crystal  system  functional  remark  built-in voltage (top electron barrier minus bottom, at zero displacement field) [V]
a shorted capacitor of polar (Pca21) Hf0.5Zr0.5O2 (001) between Ti-ended TiN(111) electrodes  8 cation planes thick, ordered alloy, rock-salt TiN strained to fit the film, abrupt single-domain model, polarization counted from cubic fluorite, with 1/2 O removed and 1/2 F added for each outermost cation at its top interface  r2SCAN+rVV10  not checked against measurements; such voltages were far off in lab checks, mostly with the wrong sign  0.20
shorted MIM structure with rhodium-terminated RhAl(001) plates and a (001)-oriented P4mm PbZr₀.₅Ti₀.₅O₃ insulator  16 cation planes thick, ending in (Zr,Ti)O2 below and PbO above, ordered alloy, CsCl-type RhAl strained to fit the film, abrupt single-domain model  r2SCAN+rVV10  not checked against measurements; the electrode is strained by up to 5.2%; a band edge is near the Fermi level in r2SCAN+rVV10, so carriers may spill into the film; such voltages were far off in lab checks, mostly with the wrong sign  0.64
a shorted capacitor of polar (Pca21) Hf0.5Zr0.5O2 (001) between W(110) electrodes  8 cation planes thick, ordered alloy, bcc W strained to fit the film, abrupt single-domain model, polarization counted from cubic fluorite, with Ta in place of the metal of the electrode's first plane at its top interface  PBEsol on r2SCAN+rVV10 geometries  not checked against measurements; such voltages were far off in lab checks, mostly with the wrong sign  -0.30
(0001)-oriented wurtzite Al₀.₆₇Sc₀.₃₃N between shorted (111)-oriented platinum electrodes  8 cation planes thick, ordered alloy with zigzag chains of the rarer cation, fcc Pt strained to fit the film, single domain, with 1/3 O added for each outermost cation at its top interface  RPBE on r2SCAN+rVV10 geometries  not checked against measurements; an interface reacted; such voltages were far off in lab checks, mostly with the wrong sign  -0.65
a shorted capacitor of polar (Pca21) HfO2 (001) between Ti-ended TiN(111) electrodes  8 cation planes thick, rock-salt TiN strained to fit the film, abrupt single-domain model, polarization counted from cubic fluorite, with 1/2 F added for each outermost cation at its top interface  r2SCAN+rVV10  not checked against measurements; such voltages were far off in lab checks, mostly with the wrong sign  -0.13
a shorted capacitor of polar (Pca21) Hf0.5Zr0.5O2 (111) between Ir(111) electrodes  6 cation planes thick, ordered alloy, fcc Ir strained to fit the film, abrupt single-domain model, polarization counted from cubic fluorite, with 1/2 O added for each outermost cation at its top interface  r2SCAN+rVV10  not checked against measurements; such voltages were far off in lab checks, mostly with the wrong sign  0.54
ferroelectric o-phase (Pca21) ZrO₂ (001) layer between two grounded Ti-terminated TiN (111) contacts  8 cation planes thick, rock-salt TiN strained to fit the film, abrupt single-domain model, polarization counted from cubic fluorite, with 1/2 O removed for each outermost cation at its top interface  RPBE on r2SCAN+rVV10 geometries  not checked against measurements; a band edge is near the Fermi level in r2SCAN+rVV10, so carriers may spill into the film; electrons in the film probably pin an interface's barrier; such voltages were far off in lab checks, mostly with the wrong sign  -0.21
shorted Hf₀.₅Zr₀.₅O₂-based FeCAP (Pca21 phase, (111) orientation) with Rh(111) electrodes  6 cation planes thick, ordered alloy, fcc Rh strained to fit the film, abrupt single-domain model, polarization counted from cubic fluorite, with 1/2 F added for each outermost cation at its top interface  LDA on r2SCAN+rVV10 geometries  not checked against measurements; rough, as the potential in the film isn't linear; such voltages were far off in lab checks, mostly with the wrong sign  0.06
short-circuited Mo(110)/HfO₂(001)/Mo(110) capacitor with a polar Pca2_1 film  8 cation planes thick, bcc Mo strained to fit the film, abrupt single-domain model, polarization counted from cubic fluorite, with 1/2 O added for each outermost cation at its top interface  RPBE on r2SCAN+rVV10 geometries  not checked against measurements; such voltages were far off in lab checks, mostly with the wrong sign  -0.35
shorted MIM structure with iridium-terminated IrAl(001) plates and a (001)-oriented P4mm PbZr₀.₅Ti₀.₅O₃ insulator  16 cation planes thick, ending in (Zr,Ti)O2 below and PbO above, ordered alloy, CsCl-type IrAl strained to fit the film, abrupt single-domain model  TASK on r2SCAN+rVV10 geometries  not checked against measurements; the electrode is strained by up to 5.7%; sensitive to the k-mesh; carriers spilled into the film in r2SCAN+rVV10, so barriers and fields reflect a pinned band edge, not the interface; such voltages were far off in lab checks, mostly with the wrong sign  0.85